At the r2SCAN+U+V level, MnFeF6 (No. 15) (element: Mn) shows an average U value from linear response theory with r²SCAN of 6.01 eV and a r2SCAN linear-response inter-site V averaged over the ligands of 1.34 eV. At the r2SCAN+U+V level, CrVF5 (No. 15) (element: V) shows an average U value from linear response theory with r²SCAN of 5.26 eV and a r2SCAN linear-response inter-site V averaged over the ligands of 1.39 eV. According to r2SCAN+U+V, NaVSe2 (No. 166) (element: V) has an average U value from linear response theory with r²SCAN of 5.33 eV and a r2SCAN linear-response inter-site V averaged over the ligands of 0.34 eV. At the r2SCAN+U+V level, AgFeBr4 (No. 112) (element: Fe) shows an average U value from linear response theory with r²SCAN of 3.97 eV and a r2SCAN linear-response inter-site V averaged over the ligands of -0.15 eV. According to r2SCAN+U+V, Sr2CrOsO6 (No. 148) (element: Cr) has an average U value from linear response theory with r²SCAN of 6.21 eV and a r2SCAN linear-response inter-site V averaged over the ligands of 1.37 eV.